At the GGA-PBEsol level, Cu-vacancy-assisted migration of Cu-site Ta in fcc Cu (path: the lowest for long-range travel) shows an E_mig of 0.75 eV.
According to r²SCAN molecular dynamics, one impact of a neutral 50 eV Ar atom on amorphous SiO2 with 1.4 free OH per nm² (incident at 30° from the normal, on a line that passes 1.84 Å from O 1.0 Å below the top and 1.53 Å from O 2.8 Å below the top, slab at 0 K) (remark: not checked against measurements; the slab is thin for this impact; one trajectory, not a mean; a learned potential made the glass) has a number of unhealed bond breaks in the slab of 0.00.
At the r²SCAN+rVV10 level, the reaction GeCl4(g) → GeCl3* + Cl* (dissociative adsorption) at the two atoms of one dimer (bare Si and bare Si) on otherwise H-passivated Si(001)-2×1 surface (surface supercell of 2.36 nm²) (remark: this method missed its lab check on barriers) shows an activation energy with respect to the adsorbed reactant of 0.21 eV, an ETS − E(separated reactants) of -0.20 eV, a backward reaction barrier of 3.11 eV and an overall energy barrier (largest rise from any state to a later one) of 0.21 eV.
According to harmonic transition-state theory on RPBE//rev-vdW-DF2, the reaction Me-amd* → CH3NC(CH3)NCH2* + H* on Al/Co-terminated CoAl(110) (Me-amd: N,N'-dimethylacetamidinate) (remark: the program warned about an electronic state) has a log₁₀ of the forward rate constant kf (s⁻¹) at 200 °C of 4.7, a log₁₀ of the forward rate constant kf (s⁻¹) at 300 °C of 5.9, a log₁₀ of the forward rate constant kf (s⁻¹) at 400 °C of 6.8 and a log10 of the site-normalized backward rate constant in s⁻¹ at unit coverages, 300 °C of 6.3.